compound	symmetry	case	method	electron affinity [eV]
Ca8PN4	F-43m	(001) surface, 10.5 Å film	vdW-DF-C09	0.91
Ba2AgAuAs2	P-6m2	(11-20) surface, 4.5 Å film	r2SCAN	2.45
Au1 Bi1 Sr2	-	(110)-oriented film, approximately 8 Å thick, with As on the outermost Bi sites	HSE12s+SOC	2.67
Cu1 F12 V2	-	nanosheet	r2SCAN+rVV10	6.97
Al3AsSb2	P63mc	(10-10) surface, 7.3 Å film	rSCAN	3.92
Sr2CN2F2	P-3m1	(11-20) surface, 8.0 Å film	r2SCAN	0.86
I1 Li2 O6 Y1	R-3	(11-20) slab, 10.3 Å thick film	HISS	4.31
Hg2 Mg1 Te3	Cc	(010) slab, 20.6 Å thick film	r2SCAN+D3(BJ)	4.26